{"formula": "surface-hydroxylated (0001) α-Al2O3 (areal density of bridging OH = 15.3 nm⁻²)", "case": "Si atom (in ClHSi; bonded to H and Cl, and to 2 O of the surface) of the adsorbed product of the step O-H* + O-SiHCl2* → (O)2SiHCl* + HCl (earlier: SiHCl3 binds at O-H and loses Cl as HCl), θ = 0.73 nm⁻²", "xc": "r²SCAN ΔSCF on r²SCAN+rVV10 geometries", "remark": "not checked against measurements; the product may have lower forms", "core-hole screening (final-state) term of the Si 2p3/2 shift relative to Si bonded to H and 3 Cl in gaseous SiHCl3 [eV]": -0.82}